First-principles data

## FeO12P3TiZn [R3c]
r2SCAN+U results
electrons per atom (filled shells, Zn 3d): 10
band centre from the valence band top (filled shells, Zn 3d): -4.43 eV
electrons per atom (filled shells, Fe 3d): 5.6
band centre from the valence band top (filled shells, Fe 3d): -5.49 eV
electrons per atom (filled shells, Ti 3d): 1.9
band centre from the valence band top (filled shells, Ti 3d): -4.08 eV

## SrYAgSn [F-43m]
r²SCAN results
states at Fermi level with spin-orbit coupling: 0.37 per eV per atom